First-principles data

Compound  Case  Method  Remark  Result
TiN(111), with a full layer of O in the places of the next N, and H on one O in three, carrying the product of O-H* + Ru(dmbd)(CO)3 → O-Ru(CO)3(dmbd·H)*  reaction Ru(CO)3(dmbd·H)* + H2 → RuH(CO)3(dmbd·H)* + H* (with that H on an atom that held the fragment), 0.93 nm² supercell  RPBE//r2SCAN+rVV10  not checked against measurements; includes a rearrangement of the surface  ΔE‡ (from the adsorbed state) 0.26 eV
amorphous HfO2 surface bearing 6.7 OH groups per nm²  reaction OctSH → C8H17S* + H* (by S-H scission; OctSH = 1-octanethiol), 2.39 nm² supercell  rev-vdW-DF2//r2SCAN+rVV10  r2SCAN+rVV10 missed its lab check on barriers; one patch of a glass that a learned potential made  ΔE‡ (from the adsorbed state) 0.37 eV; transition-state energy relative to the separated reactants -0.90 eV